1. InGa2N3 in Cmc21: HSE06 net moment 0.00 μB/atom
2. Hf<sub>3</sub>Mo<sub>2</sub>ReGe<sub>3</sub> in Amm2, orthorhombic: r2SCAN (remark: the magnetic order is undecided) net moment 0.08 μB/atom
3. KLiCuF<sub>5</sub> in Amm2, orthorhombic: r2SCAN net moment 0.00 μB/atom
4. BaCu<sub>2</sub>GeAs in I4mm, tetragonal: LDA net moment 0.00 μB/atom
5. digallium trisulfide in Cmc2<sub>1</sub>, orthorhombic: r2SCAN+rVV10 net moment 0.00 μB/atom
6. RbBe2F5 in R32: r2SCAN net moment 0.00 μB/atom
7. LiCeRh<sub>2</sub>P<sub>2</sub> in P-3m1, trigonal: r2SCAN net moment 0.00 μB/atom
8. TlH2PO4 in Pca21: r2SCAN+rVV10 net moment 0.00 μB/atom
9. SmCuS<sub>2</sub> in P2<sub>1</sub>/c, monoclinic: r2SCAN (remark: 4f moments left out) net moment 0.00 μB/atom
10. Ba<sub>2</sub>Mg<sub>2</sub>SnN<sub>4</sub> in Ibam, orthorhombic: r2SCAN net moment 0.00 μB/atom
11. YScS in P4/nmm, tetragonal: r2SCAN net moment 0.00 μB/atom
12. ammonium trifluoroberyllate in P2<sub>1</sub>/c, monoclinic: r2SCAN+D3 net moment 0.00 μB/atom
13. Hf3GeO8 in I-42m: r2SCAN net moment 0.00 μB/atom
14. La<sub>2</sub>RhN<sub>3</sub> in Immm, orthorhombic: PBE net moment 0.00 μB/atom
15. Cs<sub>2</sub>MgHgBr<sub>6</sub> in Fm-3m, cubic: r2SCAN+rVV10 net moment 0.00 μB/atom
16. Y<sub>3</sub>B<sub>4</sub>F<sub>2</sub> in Immm, orthorhombic: r2SCAN net moment 0.00 μB/atom